DFT results

When a vacancy of Sb in free-standing monolayer antimonene (buckled honeycomb) is calculated with dielectric-dependent range-separated hybrid r2SCAN (remark: depends on the cell's size; such values missed their lab check), the (+1/0) charge transition level above the VBM is 0.36 eV, the (+1/0) charge transition level below the CBM is 2.17 eV and the (+1/0) transition level referenced to vacuum is -5.27 eV.

We ran rev-vdW-DF2//r2SCAN+rVV10 on the reaction F(g) → F(surface) on F-covered Al(110) at a coverage of 4.4 F atoms/nm², starting from the clean surface (in-plane supercell area: 0.90 nm2) (remark: r2SCAN+rVV10 missed its lab check; a rebuilt layer, which a real surface needn't reach) and found that its avg. reaction energy, zero to current coverage is -5.69 eV.

When the gas-phase reaction Nb(vinyl)F4 → NbF4 + vinyl is calculated with a collision-limit estimate on ωB97M-V//PBE0-D3(BJ) (remark: not checked against measurements), the upper-limit estimate of log10(k∞ / s⁻¹) at T = 200 °C is -9.5, the upper-limit estimate of log10(k∞ / s⁻¹) at T = 300 °C is -4.5 and the upper-limit estimate of log10(k∞ / s⁻¹) at T = 400 °C is -1.0.

When iron substituting for gallium (Fe_Ga) in InGaZnO4 (indium gallium zinc oxide) in P2/m (Ga and Zn ordered in rows, charge 0, spin 5/2, about Cs symmetry, nucleus: Zn with 4 O at 1.97 to 2.00 Å, 3.32 Å from the atom with the most spin, mean of 2 alike) is calculated with DD-PBE0 on HSE06 geometries, the CQ(⁶⁷Zn) is -5.03 MHz and the ∫(ρ↑ − ρ↓) dV over the atom's Voronoi cell is 0.007 electrons.

We ran r2SCAN+rVV10//rev-vdW-DF2 on NH* → H* + N* on Al-terminated γ-TiAl(110) (remark: not checked against measurements; the slab's lower magnetic state isn't used) and found that its reaction energy with each species adsorbed separately is -0.80 eV.

When the reaction Ir(Cp)* → Ir(cyclo[CCHCHCHCH])* + H* on Al/Ir-terminated IrAl(110) is calculated with rev-vdW-DF2, the length of the breaking C-H bond in the transition state is 1.41 angstrom, the TS imaginary mode frequency with a frozen slab (absolute value) is 734 cm⁻¹, the transition-state net Bader charge of the adsorbate is -0.60 e and the zero-point energy contribution to the forward activation barrier is -0.15 eV.

We ran r2SCAN on r2SCAN+rVV10 geometries on the reaction Si-H + HBr → Si-Br + H2 of one molecule with one Si-H bond in hydrogenated amorphous silicon nitride (SiN:H) with 20% H (modelled as Si44N62H26) (lowest found in a search over such bonds) (remark: barely checked against measurements; the glass is a bond-switching model; probably about 0.2 eV too low, to judge by coupled cluster on molecules; the molecule may have easier ways to react) and found that its transition state energy ETS (referenced to the free gas and pristine glass) is 1.13 eV.

We ran transition-state theory on r2SCAN+rVV10 on B2H6 adsorbed on dried amorphous SiO2, with strained, exposed Si and 1.4 free OH per nm² (1.45 nm² cell, gas at 10 Pa) (remark: not checked against measurements; one patch of a glass that a learned potential made; the slab has a lower form) and found that its log10 of the equilibrium fractional coverage by the intact molecule at 250 °C, ignoring reactions is -7.1.

We ran HSE06 on V_O in a Ti3AlC(001)/a-HfO2/Ti3AlC(001) stack (in the a-HfO2 dielectric, 3.6 Å from the terminating plane of the electrode at interface 2, first shell of 3 Hf, density per area 7.2×10¹³ cm⁻²) (remark: one site in one model; includes a false magnetism of the electrode) and found that its number of electrons transferred from the defect to the electrode (Bader) is 0.09 and its shortest Hf-Hf distance across the vacancy is 3.25 angstrom.

When tetragonal (P42/nmc) HfO2 with Ta on 12.5% of the cation sites and N on 6.25% of the anion sites (stress-free, one quasi-random Hf28Ta4O60N4 cell) is calculated with r2SCAN+rVV10 (remark: not checked against measurements; the tetragonal cell is distorted, and is tetragonal only on average), the K_VRH is 195 GPa and the isotropic aggregate shear modulus, (GV + GR)/2 is 68 GPa.

When *SiIOCH(CH3)2 → *CH3CH(CH3)O + *SiI on the Si-terminated (111) facet of C54-TiSi2 is calculated with rev-vdW-DF2, the length of the breaking O-Si bond in the transition state is 2.09 angstrom, the TS imaginary mode frequency with a frozen slab (absolute value) is 92 cm⁻¹, the transition-state net Bader charge of the adsorbate is -0.80 e and the zero-point energy contribution to the forward activation barrier is -0.03 eV.

We ran PBEsol on the α-PbO2-type polymorph of TiO2 with 1 substitutional C (Ti site) per 8 TiO2 units (fully relaxed) (remark: the same calculation in r2SCAN+rVV10 missed its lab check; these methods wrongly put other TiO2 phases below rutile; the α-PbO2-type cell's phonons weren't tested) and found that its ΔE vs. rutile is 25.8 meV per formula unit.

When off-center Cl on the Al site in TaAl<sub>3</sub> in I4/mmm (Al(4d) site in the D0_22 phase) is calculated with RPBE + defect scattering theory (remark: not checked against measurements; only the initial slope, as a whole at.% may add far less; spin-orbit coupling would change it), the average residual resistivity per at.% over crystal directions, dilute limit is 164 μΩ cm per at.%.

We ran HSE06 ΔSCF on r2SCAN geometries on lead substituting for aluminum (Pb_Al) in α-Al2O3 in R-3c (charge -1, atom: Pb with 6 O at 2.19 to 2.47 Å, part of the defect) (remark: such values missed their lab check, which had only other elements; the frozen core may make Pb's shifts too large) and found that its Pb 4f XPS chemical shift vs. Pb on the Al site (q = +1) is -2.86 eV.

When an O atom (bonded to 1 In and 2 Ga; to 2 In and 2 Ga without the defect; 3.99 Å from the defect) at interstitial H (charge +1; as a hydroxyl; nearest metals Ga at 2.5 Å, Ga at 2.7 Å, In at 2.7 Å, In at 2.7 Å and Ga at 2.8 Å) in In-Ga-O in the amorphous phase (In:Ga at. ratio 1:1) is calculated with r2SCAN (remark: such values missed their lab check; a learned potential made the glass), the NQCC C_Q for ¹⁷O is 5.19 MHz and the quadrupolar asymmetry parameter ηQ is 0.23.

When HfI4 adsorbed on a full inhibitor layer of butanal (bound by butanal → C4H7O* + ½ H2; 4.0 per nm²), less one molecule per cell, on W (110), bare (1.48 nm² periodic slab model) is calculated with transition-state theory on optB88-vdW//r2SCAN+rVV10 (remark: not checked against measurements; with estimated vibrations), the Arrhenius E_des for intact molecular desorption at 250 °C is 1.72 eV, the log10(k_des/s⁻¹) for molecular desorption at 150 °C is -1.7, the log10(k_des/s⁻¹) for molecular desorption at 250 °C is 2.2 and the log10(k_des/s⁻¹) for molecular desorption at 350 °C is 4.9.

When antisite disorder in Al2Ti in Cmmm (long-range order parameter -0.01, where 1 is ordered and 0 random, atoms at rest, averaged over directions) is calculated with LDA + Kubo-Greenwood on PBEsol geometries (remark: not checked against measurements; run without spin, though such a defect may be magnetic), the ρ_res is 145 μΩ cm.

When polar orthorhombic (Pca21) HfO2 with Nd on 6.25% of the cation sites and compensating vacancies on 1.56% of the O sites ((001) film at -2% biaxial strain, one quasi-random Hf30Nd2O63 cell) is calculated with r2SCAN+rVV10 (remark: not checked against measurements), the mean static dielectric constant at fixed strain is 20.6, the static dielectric constant perpendicular to the film plane at constant strain is 22.8, the mean high-frequency relative permittivity is 4.72, the clamped static relative permittivity along a (long axis) is 18.0, the static relative permittivity εr along the b axis at constant strain is 20.9 and the clamped static relative permittivity along the polar axis c is 22.8.

We ran ωB97X-D3(BJ) on gaseous Al(OEt) (name: ethoxoaluminium) and found that its Al partial atomic charge (Hirshfeld) is 0.24 e and its Hirshfeld group charge q(OEt) is -0.24 e.

We ran r2SCAN on interstitial oxygen near the interface between Si4O5N2 and Si(001) (0.9 Å into the Si from interface 2, bonded to 2 Si at charge 0) (remark: one site in one model; shallow levels aren't counted) and found that its stable charge state throughout the Si band gap is 0.00 e.

We ran LC-ωPBE-D3(BJ)/SMD//B3LYP-D4 on the aqueous cleavage of the In-O bond of In(OH)2(H2O)-OGa(OH)2(H2O) (a cluster model of an oxide of In, Ga, Zn or Sn, such as IGZO or ITO) by HF with H3O⁺ (3 more waters included explicitly, 1 mol dm⁻³ etchant with its components already associated, metal first takes up the new ligand) (remark: this method missed its lab check; the metal has fewer neighbors than in many solids, so may react far more easily than its film; the metal may hold too few waters; ωB97M-V's barriers on metals are below measured ones; forms with a further bridge, which can be much lower, were left out) and found that its overall free-energy barrier ΔG‡ (25 °C, largest climb from the reactants or any earlier minimum) is 52.4 kJ/mol and its log10(k_Eyring/s⁻¹) per bond at 25 °C with 1 mol/L pre-associated etchant is 3.6.

When layered hexagonal phase of AlN with an indium cation fraction of 16.7%, constrained to stay flat (Al40In8N48 SQS supercell, one configuration, coherent with wurtzite (0001) at -2% biaxial strain) is calculated with HSE06 on r2SCAN+rVV10 geometries (remark: this method missed its lab check), the calculated band-gap energy (counting any defect levels) is 3.9 eV.

We ran HSE06+D3(BJ)//r2SCAN+rVV10 on a cluster of 4 Ni atoms on the clean β-Si3N4(0001) surface (unreacted with the surface) (remark: the same calculation in r2SCAN+rVV10 missed its lab check; an atom lies within the surface; the program warned about an electronic state; the surface is metastable, as it has a lower form) and found that its energy of the heaped or upright form less the flat-lying form is 0.84 eV.

We ran PBEsol on rescaled r2SCAN geometries on an unsupported 1.18-nm-thick nanosheet with (111) faces, made of Al3Sc intermetallic in Pm-3m (5 atomic layers thick, top surface covered by an ordered nitrogen overlayer at 3.5 atoms nm⁻², T = 300 K, current ∥ [10-1]) (remark: not checked against measurements) and found that its ballistic conductance per width G/W at -0.2 eV relative to the Fermi level is 5.31 G₀/nm, its ballistic conductance per width G/W at -0.1 eV relative to the Fermi level is 5.37 G₀/nm, its ballistic conductance per width G/W at +0.1 eV relative to the Fermi level is 4.55 G₀/nm and its ballistic conductance per width G/W at +0.2 eV relative to the Fermi level is 5.17 G₀/nm.